reduced-density amorphous InGaZnO4 (ρ = 5.24 g cm⁻³), O atom (bonded to 3 In and 1 Zn; 3.51 Å from the defect) at an O vacancy holding one H (charge -1; as H on metal; the missing O was bonded to 2 In and 1 Ga; nearest metals In at 1.6 Å, In at 2.0 Å, In at 2.9 Å, In at 3.5 Å and Ga at 3.5 Å)
functional: LAK on r²SCAN geometries
remark: such values missed their lab check; a learned potential made the glass; metals trap two of the electrons, and in HSE06 such forms are almost never as stable as charge +1
¹⁷O C_Q: 1.78 MHz